{"compound": "amorphous InGaZnO4 of low density (4.75 g/cm³)", "system": "O atom (neighbours Ga at 1.80 Å (which has 4 O), Zn at 1.90 Å (4 O), Zn at 2.01 Å (4 O); 1.72 Å from the defect) at an O vacancy (charge +2; the missing O was bonded to 1 In, 1 Ga and 1 Zn; nearest metals Zn at 1.7 Å, In at 2.3 Å, Ga at 2.3 Å, Ga at 3.3 Å and Zn at 3.5 Å)", "method": "LAK on r2SCAN geometries", "remark": "such values missed their lab check; a learned potential made the glass", "C_Q(¹⁷O) [MHz]": 4.97, "electric field gradient asymmetry parameter": 0.73}